First-principles data

r2SCAN run on amorphous 3:1:2 indium-gallium-zinc oxide, O atom (bonded to 3 In and 1 Zn; 3.85 Å from the defect) at an O vacancy holding one H (charge -1; as H on metal; the missing O was bonded to 3 In and 1 Ga; nearest metals In at 2.0 Å, Ga at 2.1 Å, In at 2.2 Å, In at 2.2 Å and Zn at 3.3 Å) (remark: such values missed their lab check; a learned potential made the glass; it may ionize in a larger cell; metals trap two of the electrons, and in HSE06 such forms are almost never as stable as charge +1) finished: quadrupole coupling C_Q of ¹⁷O = 3.45 MHz, field-gradient asymmetry η = 0.80
r2SCAN run on In-Zn-O in the amorphous phase (In:Zn at. ratio 1:2), O atom (bonded to 1 In and 2 Zn; to 2 In and 2 Zn without the defect; 1.89 Å from the defect) at interstitial H (charge +1; as a hydroxyl; nearest metals Zn at 2.4 Å, Zn at 2.5 Å, Zn at 2.6 Å, In at 2.7 Å and Zn at 3.0 Å) (remark: such values missed their lab check; a learned potential made the glass) finished: quadrupole coupling C_Q of ¹⁷O = 4.65 MHz, field-gradient asymmetry η = 0.67
r2SCAN run on In-Ga-O in the amorphous phase (In:Ga at. ratio 1:1), O atom (bonded to 1 In and 2 Ga; 3.31 Å from the defect) at an O vacancy (charge +2; the missing O was bonded to 2 In and 1 Ga; nearest metals In at 2.3 Å, In at 2.4 Å, Ga at 3.3 Å, In at 3.4 Å and In at 3.6 Å) (remark: such values missed their lab check; a learned potential made the glass) finished: quadrupole coupling C_Q of ¹⁷O = 6.27 MHz, field-gradient asymmetry η = 0.62
LAK on r²SCAN geometries run on non-crystalline InGaZnO4 formed by cooling at 3 kelvin per picosecond, O atom (neighbours Ga at 1.78 Å (which has 4 O), Zn at 1.98 Å (4 O), In at 2.08 Å (6 O); 3.25 Å from the defect) at an O vacancy with one H 3.4 Å away (charge -1; as H on metal; the missing O was bonded to 2 Ga and 2 Zn; the metals nearest to the vacant site are Zn at 1.3 Å, Zn at 1.6 Å, Ga at 2.3 Å, In at 2.8 Å and Ga at 3.2 Å) (remark: such values missed their lab check; a learned potential made the glass; it may ionize in a larger cell; metals trap two of the electrons, and in HSE06 such forms are almost never as stable as charge +1) finished: quadrupole coupling C_Q of ¹⁷O = 4.42 MHz, field-gradient asymmetry η = 0.51
r2SCAN run on amorphous 3:2:1 indium-gallium-zinc oxide, O atom (bonded to 2 In and 2 Ga; 3.07 Å from the defect) at an O vacancy (charge 0; the missing O was bonded to 1 In, 1 Ga and 1 Zn; nearest metals Zn at 1.6 Å, Ga at 1.6 Å, In at 2.2 Å, Ga at 3.2 Å and Ga at 3.7 Å) (remark: such values missed their lab check; a learned potential made the glass) finished: quadrupole coupling C_Q of ¹⁷O = 2.69 MHz, field-gradient asymmetry η = 0.74
r2SCAN run on amorphous In-Zn oxide (In:Zn = 2:1), O atom (neighbours In at 2.06 Å (which has 5 O), In at 2.12 Å (5 O), In at 2.20 Å (6 O); 2.85 Å from the defect) at interstitial H (charge -1; as H on metal; nearest metals In at 2.0 Å, In at 2.1 Å, In at 2.8 Å, In at 3.0 Å and Zn at 3.0 Å) (remark: such values missed their lab check; a learned potential made the glass; usually not the lowest form at this charge; includes a lasting rearrangement of the glass) finished: quadrupole coupling C_Q of ¹⁷O = 4.63 MHz, field-gradient asymmetry η = 0.24
r2SCAN run on Ga-Zn-O in the amorphous phase (Ga:Zn at. ratio 2:1), O atom (bonded to 3 Ga and 1 Zn; 3.40 Å from the defect) at an O vacancy (charge +2; the missing O was bonded to 2 Ga and 2 Zn; nearest metals Ga at 2.2 Å, Zn at 2.4 Å, Ga at 2.4 Å, Zn at 2.7 Å and Zn at 2.8 Å) (remark: such values missed their lab check; a learned potential made the glass) finished: quadrupole coupling C_Q of ¹⁷O = 1.62 MHz, field-gradient asymmetry η = 0.80
LAK on r²SCAN geometries run on amorphous In-Ga-Zn oxide (In:Ga:Zn = 1:3:6), O atom (bonded to 1 Ga and 3 Zn; 3.50 Å from the defect) at interstitial H (charge +1; as a hydroxyl; nearest metals Zn at 2.5 Å, Ga at 2.7 Å, In at 2.8 Å, Zn at 3.0 Å and Zn at 3.1 Å) (remark: such values missed their lab check; a learned potential made the glass) finished: quadrupole coupling C_Q of ¹⁷O = -1.85 MHz
LAK on r²SCAN geometries run on amorphous In-Ga oxide (In:Ga = 3:1), O atom (bonded to 3 In and 1 Ga at 1.86 to 2.40 Å), defect-free, quenched sample 7 (remark: such values missed their lab check; a learned potential made the glass) finished: quadrupole coupling C_Q of ¹⁷O = -2.85 MHz
r2SCAN run on Ga-Zn-O in the amorphous phase (Ga:Zn at. ratio 5:1), O atom (bonded to 2 Ga and 1 Zn; 2.76 Å from the defect) at an O vacancy with one H 2.4 Å away (charge -1; as H on metal; the missing O was bonded to 3 Ga; the metals nearest to the vacant site are Ga at 1.5 Å, Ga at 1.7 Å, Ga at 2.1 Å, Ga at 3.1 Å and Zn at 3.4 Å) (remark: such values missed their lab check; a learned potential made the glass; metals trap two of the electrons) finished: quadrupole coupling C_Q of ¹⁷O = 4.60 MHz, field-gradient asymmetry η = 0.77
HSE06 on r²SCAN geometries run on Ga-Zn-O in the amorphous phase (Ga:Zn at. ratio 1:5), O atom (bonded to 1 Ga and 3 Zn; 2.82 Å from the defect) at an O vacancy (charge 0; the missing O was bonded to 4 Zn; nearest metals Zn at 1.6 Å, Zn at 1.7 Å, Zn at 1.7 Å, Zn at 2.0 Å and Zn at 3.1 Å) (remark: such values missed their lab check; a learned potential made the glass; the sign means little, as η is near 1) finished: quadrupole coupling C_Q of ¹⁷O = 4.78 MHz
HSE06 on r²SCAN geometries run on amorphous 1:4:1 indium-gallium-zinc oxide, O atom (bonded to 1 In and 2 Ga; 2.84 Å from the defect) at an O vacancy (charge +2; the missing O was bonded to 1 In and 2 Ga; nearest metals In at 1.8 Å, Ga at 2.2 Å, Ga at 2.5 Å, In at 3.2 Å and Ga at 3.5 Å) (remark: such values missed their lab check; a learned potential made the glass; includes a lasting rearrangement of the glass) finished: quadrupole coupling C_Q of ¹⁷O = 5.42 MHz